DFT results

crystal, space group, system, theory, remark, result
NiCo2Si6, "P-3m1, #164", "As substitutional on Si (AsSi) (next to 4 Co), 16.7% As substitution", GGA-PBEsol, -, D(E) averaged from about 0.4 eV below to about 0.4 eV above EF 0.214 states/eV per atom
Ni3PdCo2, "P3m1, #156", "Zn substitutional on Ni (ZnNi) (site 1 of 3), 8.33% Zn doping, -3% biaxial strain in the (0001) plane", GGA-PBEsol, -, D(E) averaged from about 0.4 eV below to about 0.4 eV above EF 1.155 states/eV per atom; spin polarization near EF -59.69 %; total magnetization of the cell 20.23 μB; highest spin magnetic moment among all atomic sites 1.712 μB
GaIn2Sb3, "P3m1, #156", "neutral Sb vacancy (VSb) (next to 3 Ga and 1 In), 24-atom host supercell", r2SCAN+SOC, doubtful, D(E) averaged from about 0.4 eV below to about 0.4 eV above EF 0.150 states/eV per atom
α-zirconium monosilicide, "Pnma, #62", "(001)-oriented surface, t_film = 5.3 Å", LDA, doubtful: it includes the strain energy of another functional's geometry, surface energy 2.6 J m⁻²